{"formula": "Si(100)(2×1)-Cl, one Cl atop each dimer atom", "case": "etch step (*O)2(*SiCl)SiCl + Cl(g) → (*O)2SiCl2 + *SiCl• (Cl• breaking the Si-Si dimer bond; O inserted in two of its back bonds), 1.18 nm^2 surface supercell", "xc": "transition-state theory on rev-vdW-DF2//r²SCAN+rVV10", "remark": "r2SCAN+rVV10 missed its lab check on barriers; a lower path may exist; semilocal DFT tends to lower or remove radicals' barriers", "log10 of the rate constant (s⁻¹) from the adsorbed state at 25 °C": 7.8, "log10 of the rate constant (s⁻¹) from the adsorbed state at 250 °C": 9.8, "log10 of the rate constant (s⁻¹) from the adsorbed state at 600 °C": 10.9}
{"formula": "(0001)-oriented β-Si3N4 with 6.0 NH2 and 6.0 NH surface species per nm²", "case": "band of the antisymmetric N-H stretch of hydrogen-bonded NH2 bonded to Hf and Si (one mode per cell) at the reacting site before the step N-H* + N-HfCl3* → (N)2HfCl2* + HCl (earlier: HfCl4 binds at N-H and loses Cl as HCl), supercell cross-section 1.5 nm²", "xc": "DFT (PBEsol)", "remark": "such values missed their lab check in r2SCAN+rVV10", "harmonic wavenumber [cm-1]": 3321}
{"formula": "LaF3(0001)", "case": "reaction La(NH2)* + 2 F* → La vacancy + LaF2(NH2)(g) at a top La atom (originally bonded to 9 F), 1.33 nm² cell", "xc": "rev-vdW-DF2//r²SCAN+rVV10", "remark": "not checked against measurements", "E_des of the etch product [eV]": 5.37}
{"formula": "a bilayer of GaSe-type In2SeTe (Te-In-In-Se from the bottom) on GaSe-type In2SeTe (Se-In-In-Te from the bottom) in AbbA BaaB stacking", "case": "sites lettered from the bottom, anions in capitals", "xc": "optB86b-vdW", "remark": "not checked against measurements", "in-plane rigid-layer mode frequency [cm-1]": 12.0, "layer-breathing mode (LBM) frequency for rigid layers [cm-1]": 22.2}